Simulation summary

compound & space group & functional & formation energy per atom [eV/atom] \\
\hline
tetragonal AuNiTi2 & No. 99 & PET-OMat-S (machine-learned potential) & -0.4 \\